Computed values

At the transition-state theory on rev-vdW-DF2//r2SCAN+rVV10 (no better than guessing on published processes) level, the initial uptake of tricarbonyl(trimethylenemethane)ruthenium after the inhibitor bis(dimethylamino)dimethylsilane (100 Pa; a layer with a one-molecule gap in each cell wherever it stays) on clean Ru(0001) versus OH/NH-terminated β-Si3N4(0001) (6.0 and 6.0 nm⁻², respectively) (precursor at 10 Pa) (remark: this method missed its lab check on sticking probabilities; first steps on ideal surfaces, not a film's selectivity; the limits are for a further step that takes 1 s or no time; the slab has a lower form; this approach missed its lab check on selectivity; uptake on Ru(0001) may be too high) shows a lower limit of log10 of the uptake rate on Ru(0001) over that on hydroxylated Si3N4 (250 °C) of 13.0, a lower limit of log10 of the uptake rate on Ru(0001) over that on hydroxylated Si3N4 (350 °C) of 11.6, a upper limit of log10 of the uptake rate on Ru(0001) over that on hydroxylated Si3N4 (250 °C) of 15.4 and a upper limit of log10 of the uptake rate on Ru(0001) over that on hydroxylated Si3N4 (350 °C) of 14.6.